Calculated properties

monoclinic hafnium oxide, Mo substitutional on Hf (Mo_Hf), spin-polarized, total moment 1 μB at charge state -3 and 0 μB at charge state -4, not the lowest-energy structure but a metastable one at charge state -3; r²SCAN (remark: one charge is never the lowest (negative U); one charge would lose its carrier to a band; such energies were too low in their lab check); vertical photoionisation energy for electron release from charge state -4: 0.71 eV